Simulation summary

At the optB88-vdW level, alabandite (MnS) shows an E_form of -0.64 eV/atom. When MnS (Fm-3m) is measured, the formation enthalpy is -51.2 kcal/mol, or -1.11 eV/atom (α, 298 K).
According to rev-vdW-DF2, ScAlO3 perovskite in Pnma, #62 has an E_form of -3.48 eV/atom.